[rev-vdW-DF2] AlH3(N(CH3)3) adsorbed on Al-terminated γ-TiAl(110) precovered with 8.8 CH3 per nm², 1.37 nm² cell (remark: the surface itself rearranges; the layer rearranges into a lower form than its reference; it may split as it lands; the search may have missed a lower arrangement of the layer; may include a further rebuilding of the surface; the layer is metastable): shortest bond from adsorbate Al to surface Al = 2.67 Å, shortest bond from adsorbate Al to surface Ti = 2.82 Å, shortest bond from adsorbate H to surface Al = 1.73 Å, Al-N bond length within the adsorbate = 2.11 Å, longest C-N bond length within the adsorbate = 1.49 Å, longest Al-H bond length within the adsorbate = 1.85 Å
[rev-vdW-DF2] AlH2(N(CH3)2) adsorbate on the Al-terminated (10-11) surface of Ni2Al3: shortest bond from adsorbate Al to surface Al = 2.53 Å, shortest bond from adsorbate N to surface Al = 2.02 Å, shortest bond from adsorbate H to surface Al = 1.75 Å, Al-N bond length within the adsorbate = 2.00 Å, longest C-N bond length within the adsorbate = 1.49 Å, longest Al-H bond length within the adsorbate = 1.80 Å
[rev-vdW-DF2] Al(CH3)2 adsorbed on Al-terminated RuAl(100) precovered with 16.7 O per nm², 1.07 nm² cell (remark: the surface itself rearranges; the layer rearranges into a lower form than its reference; an adsorbed state may be short-lived): shortest bond from adsorbate Al to surface Al = 3.12 Å, longest Al-C bond length within the adsorbate = 1.97 Å, C-H bond length within the adsorbate = 1.10 Å
[rev-vdW-DF2] Al(CH3)ClF adsorbed on Al-terminated D023-ZrAl3(110): shortest bond from adsorbate Al to surface Al = 2.90 Å, shortest bond from adsorbate Al to surface Zr = 2.93 Å, shortest bond from adsorbate Cl to surface Al = 2.35 Å, shortest bond from adsorbate F to surface Al = 1.87 Å, Al-C bond length within the adsorbate = 1.97 Å, C-H bond length within the adsorbate = 1.10 Å
[rev-vdW-DF2] AlH2(iPr-amd) adsorbed on Al/Cu-terminated η2-CuAl(001) (axes b < c < a), iPr-amd: N,N'-diisopropylacetamidinate: shortest bond from adsorbate Al to surface Al = 2.63 Å, shortest bond from adsorbate Al to surface Cu = 2.64 Å, shortest bond from adsorbate N to surface Al = 2.08 Å, shortest bond from adsorbate H to surface Al = 1.75 Å, Al-C bond length within the adsorbate = 2.46 Å, longest C-C bond length within the adsorbate = 1.53 Å
[rev-vdW-DF2] Al(CH3) on Al-terminated NiAl(100): shortest bond from adsorbate Al to surface Al = 2.69 Å, Al-C bond length within the adsorbate = 1.98 Å, C-H bond length within the adsorbate = 1.10 Å
[rev-vdW-DF2] AlI3 adsorbed on Al/Sc-terminated Al3Sc(111) precovered with 2.5 (MeCp) per nm², 2.03 nm² cell (remark: the surface itself rearranges; it may split as it lands; may include a further rebuilding of the surface): shortest bond from adsorbate Al to surface Al = 2.72 Å, shortest bond from adsorbate Al to surface Sc = 2.98 Å, shortest bond from adsorbate I to surface Sc = 2.94 Å, shortest bond from adsorbate I to surface Al = 3.17 Å, longest Al-I bond length within the adsorbate = 2.98 Å